Computed values

With r2SCAN, we obtain for a neutral vacancy on the copper sublattice (VCu) (site 1 of 2) in Y₂Cu₃Si in Fmmm, no. 69 (36 atoms/cell) an average outward displacement of the defect's nearest neighbors of 0.067 Å and a largest host-atom relaxation distance of 0.069 Å. With PBEsol, we obtain for a neutral vacancy on the platinum sublattice (VPt) in MnPt₄Ni₅ in P4/m, no. 83 (30 atoms/cell) an average outward displacement of the defect's nearest neighbors of -0.048 Å and a largest host-atom relaxation distance of 0.064 Å. With r2SCAN, we obtain for a neutral vacancy on the indium sublattice (VIn) (site 3 of 5) in Mg₃AgIn₁₂ in P4/mmm, no. 123 (32 atoms/cell) an average outward displacement of the defect's nearest neighbors of -0.081 Å and a largest host-atom relaxation distance of 0.214 Å. With r2SCAN, we obtain for a neutral hafnium-on-tin antisite defect (HfSn) in Hf₄SnAsN₂ in P6̄m2, no. 187 (32 atoms/cell) an average outward displacement of the defect's nearest neighbors of 0.005 Å and a largest host-atom relaxation distance of 0.059 Å. With r2SCAN, we obtain for a neutral Na vacancy (8-fold site) in Na16Ba6N in Im-3m (46-atom cell) an average outward displacement of the defect's nearest neighbors of -0.064 Å and a largest host-atom relaxation distance of 0.148 Å. With r2SCAN, we obtain for a neutral vacancy on the hydrogen sublattice (VH) in PbFCl-type CaHCl in P4/nmm, no. 129 (48 atoms/cell) an average outward displacement of the defect's nearest neighbors of 0.039 Å and a largest host-atom relaxation distance of 0.041 Å. With r2SCAN, we obtain for a neutral copper-on-aluminum antisite defect (CuAl) in Mo₅CuAl₂ in P4̄m2, no. 115 (32 atoms/cell) an average outward displacement of the defect's nearest neighbors of -0.013 Å and a largest host-atom relaxation distance of 0.030 Å. Calculations on a neutral vacancy on the zirconium sublattice (VZr) in Zr₂Mo₃Si₄ in P2₁/c, no. 14 (36 atoms/cell) with r2SCAN yield an average outward displacement of the defect's nearest neighbors of -0.120 Å and a largest host-atom relaxation distance of 0.182 Å. With r2SCAN, we obtain for a neutral antimony-on-phosphorus antisite defect (SbP) (next to 4 In) in ordered In₀.₈Ga₀.₂P₀.₆Sb₀.₄ in I4̄m2, no. 119 (30 atoms/cell) an average outward displacement of the defect's nearest neighbors of 0.200 Å and a largest host-atom relaxation distance of 0.200 Å. With r2SCAN, we obtain for a neutral Li vacancy in RbLiCl2 in Cmcm (48-atom cell) an average outward displacement of the defect's nearest neighbors of -0.015 Å and a largest host-atom relaxation distance of 0.445 Å. With r2SCAN, we obtain for a neutral niobium-on-titanium antisite defect (NbTi) (site 1 of 3) in NbTi₃O₈ in Pmm2, no. 25 (24 atoms/cell) an average outward displacement of the defect's nearest neighbors of 0.021 Å and a largest host-atom relaxation distance of 0.080 Å. Calculations on a neutral tantalum-on-molybdenum antisite defect (TaMo) in Ta₇Mo in P1̄, no. 2 (32 atoms/cell) with r2SCAN yield an average outward displacement of the defect's nearest neighbors of 0.048 Å and a largest host-atom relaxation distance of 0.060 Å. With r2SCAN, we obtain for a neutral silver-on-aluminum antisite defect (AgAl) in Au₂Ag₅Al in Pbam, no. 55 (32 atoms/cell) an average outward displacement of the defect's nearest neighbors of 0.030 Å and a largest host-atom relaxation distance of 0.146 Å. With r²SCAN+D3(BJ), we obtain for a neutral vacancy on the selenium sublattice (VSe) (site 2 of 4) in SnPt₂S₂Se₄ in P3m1, no. 156 (36 atoms/cell) an average outward displacement of the defect's nearest neighbors of 0.048 Å and a largest host-atom relaxation distance of 0.072 Å. Calculations on a neutral N vacancy (site 2 of 5) in Zr5V2C2N5 in P1 (28-atom cell) with r2SCAN yield an average outward displacement of the defect's nearest neighbors of 0.083 Å. Calculations on a neutral vacancy on the oxygen sublattice (VO) in Ba₂HfFeO₆ in Fm3̄m, no. 225 (30 atoms/cell) with r2SCAN yield an average outward displacement of the defect's nearest neighbors of 0.136 Å and a largest host-atom relaxation distance of 0.273 Å.